{"formula": "β-Si3N4(0001) with 6.0 NH2/nm² and 6.0 NH/nm²", "case": "band of the antisymmetric N-H stretch of hydrogen-bonded NH2 bonded to Hf and Si (one mode per cell) at the reacting site after the step N-H* + Hf(OMe)4 → N-Hf(OMe)3* + MeOH, 1.5 nm² cell", "xc": "rev-vdW-DF2", "remark": "such values missed their lab check in r2SCAN+rVV10; the product may have lower forms", "harmonic wavenumber [cm-1]": 3390}
{"formula": "otherwise H-terminated Si(110)", "case": "band of the symmetric Si-H stretch of SiH3 bonded to Si (one mode per cell) at the reacting site before the step Si2H5* → SiH* + SiH4(g) (at two bonded surface atoms (Si-Si2H5 and Si-H)), 1.3 nm² cell", "xc": "DFT (PBEsol)", "harmonic wavenumber [cm-1]": 2134}
{"formula": "SiO2(101) (α-cristobalite, 4.9 NH2/nm²)", "case": "band of the rock of CH3 bonded to C (the 2nd highest in wavenumber of 4 such; 3 modes per cell) at the reacting site after the step N-H* + Hf(NEtMe)4 → N-Hf(NEtMe)3* + HNEtMe, 1.6 nm² cell", "xc": "rev-vdW-DF2", "remark": "such values missed their lab check in r2SCAN+rVV10; one of several forms of this termination; the product may have lower forms", "harmonic wavenumber (intensity-weighted mean) [cm-1]": 1044}
{"formula": "hydroxylated monoclinic HfO2(-111) with terminal and bridging OH densities of 2.3 and 2.3 nm⁻² respectively", "case": "band of the bend of OH bonded to two Hf (the highest in wavenumber of 5 such; one mode per cell) at the reacting site after the step O-H* + HfCl4 → O-HfCl3* + HCl, 1.3 nm² cell", "xc": "rev-vdW-DF2", "remark": "such values missed their lab check in r2SCAN+rVV10; the product may have lower forms", "harmonic wavenumber [cm-1]": 1081}